Computed values

Au2CuSn4 in C2/m, (001) surface, 17.6 Å film | r2SCAN meta-GGA | mean distance to the nearest neighbour: 2.698 Å | distance between the film's outermost nuclei: 15.16 Å | shortest distance between two atoms: 2.655 Å